[DFT-PBEsol] scandium lead tantalum oxide (ScPb2TaO6) [Pmm2, no. 25], (001) biaxial strain, ε = -1%: maximum distance from Sc to its first-shell neighbors = 2.236 angstrom, out-of-plane strain ε⊥ for the (001) orientation = 1.448 %
[DFT-r2SCAN] YScAlN3 [Imm2], +2.4% biaxial strain in the (001) plane: maximum distance from Sc to its first-shell neighbors = 2.393 angstrom, out-of-plane strain ε⊥ for the (001) orientation = -0.993 %
[DFT-PBEsol] scandium chloride (Sc7Cl10) [C2/m, no. 12], (001) biaxial strain, ε = -1.5%: maximum distance from Sc to its first-shell neighbors = 2.653 angstrom, out-of-plane strain ε⊥ for the (001) orientation = 1.075 %
[DFT-PBEsol] YSc2AlN4 [Cm], -1% biaxial strain in the (001) plane: maximum distance from Sc to its first-shell neighbors = 2.526 angstrom, out-of-plane strain ε⊥ for the (001) orientation = 1.047 %
[DFT-PBE] ScGeSbTe4 [Cmme, no. 67], (001) biaxial strain, ε = +0.8%: maximum distance from Sc to its first-shell neighbors = 2.982 angstrom, out-of-plane strain ε⊥ for the (001) orientation = -0.622 %
[DFT-PBE] LaScSi2O7 [C2, no. 5], (001) biaxial strain, ε = -1%: maximum distance from Sc to its first-shell neighbors = 2.213 angstrom, out-of-plane strain ε⊥ for the (001) orientation = 1.101 %
[DFT-PBEsol] ScInO2Se [P2/m, no. 10], at 10 GPa: maximum distance from Sc to its first-shell neighbors = 1.964 angstrom, dilatation ΔV/V = -9.385 %
[DFT-PBE] BaScInSi2 [Cmmm], -2.4% biaxial strain in the (001) plane: maximum distance from Sc to its first-shell neighbors = 2.898 angstrom, out-of-plane strain ε⊥ for the (001) orientation = 3.186 %
[DFT-r2SCAN] yttrium scandium gallium nitride (YScGa4N6) [Cm, no. 8], (100) biaxial strain, ε = +0.8%: maximum distance from Sc to its first-shell neighbors = 2.132 angstrom, out-of-plane strain ε⊥ for the (100) orientation = -0.815 %